When monoclinic LiFe₂O₃ in Cc, No. 9 is calculated with r2SCAN+U, the cell volume per atom is 10.9 Å3/atom.